DFT results

crystal  system  functional  remark  result
indium zinc oxide (amorphous, 2 In per 1 Zn)  nearest metal to an H on metal at interstitial H (charge -1)  r2SCAN ΔSCF  not checked against measurements; a learned potential made the glass; some sites aren't minima in HSE06; some sites include a lasting rearrangement of the glass; most sites probably have a lower form  1σ width of the In 3d core-level shift (CLS) distribution for the 17 sites where that species is In 0.17 eV
a-InGaZnO (In:Ga:Zn = 2:1:3)  nearest metal to an H on metal at an O vacancy holding two H (charge +2)  LAK ΔSCF on r2SCAN geometries  not checked against measurements; a learned potential made the glass; some sites include a lasting rearrangement of the glass  1σ width of the In 3d core-level shift (CLS) distribution for the 4 sites where that species is In 0.14 eV
a-InGaZnO (In:Ga:Zn = 1:1:2)  metal with a share of the trapped electrons at interstitial H (charge -1; with two electrons trapped on metals)  r2SCAN ΔSCF  not checked against measurements; a learned potential made the glass; most sites may ionize in a larger cell; some sites aren't minima in HSE06; most sites include a lasting rearrangement of the glass; most sites are probably less stable than at charge +1  1σ width of the In 3d core-level shift (CLS) distribution for the 29 sites where that species is In 0.31 eV